Simulation summary

At the r2SCANh level, monoclinic Au2Ti5Sn17O48 (space group No. 5) shows a formation energy of -1.96 eV per atom.

According to G0W0 from r2SCAN, orthorhombic Na2SeO4 (space group No. 70) has a theoretical G0W0 band gap of 7.44 eV.